First-principles data

crystal & system & functional & remark & result \\
\hline
a-HfO$_2$ slab with 6.7 surface OH per nm² & reaction [C5H7O2]* + Ru(EtCp)2 → EtCp* + [C5H7O2]Ru(EtCp)* (Ru(EtCp)2 = bis(ethylcyclopentadienyl)ruthenium) at a full inhibitor layer of acetylacetone (enol) (bound by Hacac + OH* → C5H7O2* + H2O; 3.3 per nm²), less one molecule per cell,, 1.19 nm² cell, gas at 10 Pa & transition-state theory on rev-vdW-DF2//r2SCAN+rVV10 & not checked against measurements; crowded by its periodic images; from a constrained structure, not a true saddle; one patch of a glass that a learned potential made; the final products' energy is unknown; with estimated vibrations & log10 of the net rate per site in s⁻¹, ignoring competing reactions (150 °C) -54.0; log10 of the net rate per site in s⁻¹, ignoring competing reactions (250 °C) -44.1; log10 of the net rate per site in s⁻¹, ignoring competing reactions (350 °C) -37.3 \\
clean W(110) & reaction PhPO3H2 → C6H6O3P* + H* (by O-H scission; PhPO3H2 = phenylphosphonic acid), 1.13 nm² cell, gas at 10 Pa & transition-state theory on rev-vdW-DF2//r2SCAN+rVV10 & this method missed its lab check on sticking probabilities & log10 of the net rate per site in s⁻¹, ignoring competing reactions (150 °C) 4.3; log10 of the net rate per site in s⁻¹, ignoring competing reactions (250 °C) 4.3; log10 of the net rate per site in s⁻¹, ignoring competing reactions (350 °C) 4.2; log10 of the net rate per site in s⁻¹, ignoring competing reactions (450 °C) 4.2 \\
bare TiN(100) & reaction Ru(EtCp)(dmpd) → Ru(EtCp)* + dmpd* (Ru(EtCp)(dmpd) = (2,4-dimethylpentadienyl)(ethylcyclopentadienyl)ruthenium) at a full inhibitor layer of pyridine (bound by pyridine → C5H4N* + ½ H2; 4.5 per nm²), 1.78 nm² cell, gas at 10 Pa & transition-state theory on r2SCAN+rVV10 & not checked against measurements; from a constrained structure, not a true saddle; its electronic state is in doubt; the final products' energy is unknown; with estimated vibrations & log10 of the net rate per site in s⁻¹, ignoring competing reactions (150 °C) -100.3; log10 of the net rate per site in s⁻¹, ignoring competing reactions (250 °C) -81.5; log10 of the net rate per site in s⁻¹, ignoring competing reactions (350 °C) -68.6 \\
methyl-terminated amorphous SiO$_2$ with residual OH (2.8 Si-CH$_3$ and 1.4 OH per nm²), a model of SiOCH & reaction O-H* + butanal → O-(butanal·H)*, 1.45 nm² cell, gas at 10 Pa & transition-state theory on optB88-vdW//r2SCAN+rVV10 & r2SCAN+rVV10 missed its lab check on sticking probabilities; one patch of a glass that a learned potential made; the product can fall back, so it assumes a further step that takes 1 s; the slab may have a lower form & log10 of the net rate per site in s⁻¹, ignoring competing reactions (150 °C) -9.3; log10 of the net rate per site in s⁻¹, ignoring competing reactions (250 °C) -7.9; log10 of the net rate per site in s⁻¹, ignoring competing reactions (350 °C) -8.5; log10 of the net rate per site in s⁻¹, ignoring competing reactions (450 °C) -9.3 \\
clean Ru(0001) & reaction SiMe2(C2H4CF3)(NMe2) → SiMe2(C2H4CF3)* + NMe2* (SiMe2(C2H4CF3)(NMe2) = (dimethylamino)dimethyl(3,3,3-trifluoropropyl)silane), 1.01 nm² cell, gas at 10 Pa & transition-state theory on r2SCAN+rVV10 & this method missed its lab check on sticking probabilities; crowded by its periodic images; the product can fall back, so it assumes a further step that takes 1 s; with estimated vibrations & log10 of the net rate per site in s⁻¹, ignoring competing reactions (150 °C) 0.4; log10 of the net rate per site in s⁻¹, ignoring competing reactions (250 °C) 2.3; log10 of the net rate per site in s⁻¹, ignoring competing reactions (350 °C) 1.5; log10 of the net rate per site in s⁻¹, ignoring competing reactions (450 °C) -0.3 \\
a-Al$_2$O$_3$ slab with 7.2 surface OH per nm² & reaction [C5H7O2]* + Mo(cht)(CO)3 → [C5H7O2]Mo(cht)(CO)2* + CO (Mo(cht)(CO)3 = tricarbonyl(cycloheptatriene)molybdenum) at a full inhibitor layer of acetylacetone (enol) (bound by Hacac + OH* → C5H7O2* + H2O; 3.6 per nm²), 1.11 nm² cell, gas at 10 Pa & transition-state theory on r2SCAN+rVV10 & not checked against measurements; an unconfirmed saddle; one patch of a glass that a learned potential made; the separated products may be too high; the slab has a lower form; with estimated vibrations & log10 of the net rate per site in s⁻¹, ignoring competing reactions (150 °C) -17.0; log10 of the net rate per site in s⁻¹, ignoring competing reactions (250 °C) -13.7; log10 of the net rate per site in s⁻¹, ignoring competing reactions (350 °C) -11.5 \\
β-Si$_3$N$_4$(0001) with mixed OH/NH termination (6.0 and 6.0 groups per nm², respectively) & reaction O-H* + Hf(OiPr)4 → O-Hf(OiPr)3* + iPrOH (Hf(OiPr)4 = tetraisopropoxohafnium), 1.50 nm² cell, gas at 10 Pa & transition-state theory on HSE06-D3(BJ)//r2SCAN+rVV10 & r2SCAN+rVV10 missed its lab check on sticking probabilities; the slab has a lower form & log10 of the net rate per site in s⁻¹, ignoring competing reactions (150 °C) 4.1; log10 of the net rate per site in s⁻¹, ignoring competing reactions (250 °C) 4.1; log10 of the net rate per site in s⁻¹, ignoring competing reactions (350 °C) 4.0; log10 of the net rate per site in s⁻¹, ignoring competing reactions (450 °C) 3.6 \\
bare Mo(110) & reaction MoOCl4 → MoOCl3* + Cl* at a full inhibitor layer of aniline (bound by aniline → C6H6N* + ½ H2; 2.6 per nm²), less one molecule per cell,, 1.54 nm² cell, gas at 10 Pa & transition-state theory on r2SCAN+rVV10 & not checked against measurements; the product can fall back, so it assumes a further step that takes 1 s; with estimated vibrations & log10 of the net rate per site in s⁻¹, ignoring competing reactions (250 °C) 2.9; log10 of the net rate per site in s⁻¹, ignoring competing reactions (400 °C) 2.3; log10 of the net rate per site in s⁻¹, ignoring competing reactions (550 °C) 1.9 \\